DFT results

Mo2TiSiC4 (space group P3m1); HSE06 hybrid DFT; lowest zone-center optical phonon frequency (negative if imaginary): 42.85 cm-1
Ge (space group C2/m); GGA-PBEsol; lowest zone-center optical phonon frequency (negative if imaginary): 42.06 cm-1
Mg2LuBiO6 (space group R3); MACE-MPA-0 (machine-learned potential); lowest zone-center optical phonon frequency (negative if imaginary): 130.9 cm-1
lithium metasilicate (space group Cmc2_1), +2.4% uniaxial strain parallel to [010]; GGA-PBEsol; lowest zone-center optical phonon frequency (negative if imaginary): 202.0 cm-1; average electronic part of the relative permittivity: 2.714; isotropically averaged refractive index n(λ → ∞): 1.647; vs lab value: unstrained Li2SiO3 (Cmc21): refractive index = 1.584 (at 589 nm, least principal value)